Calculated properties

Cr2ReMoO12 in No. 6 by rev-vdW-DF2 → density ρ 5.026 g/cm³, average nearest-neighbor distance 1.735 Å, lattice parameter along the a axis 3.816 Å, b-axis length 3.631 Å, length of lattice vector c 13.79 Å, cell angle beta (conventional cell) 91.05 °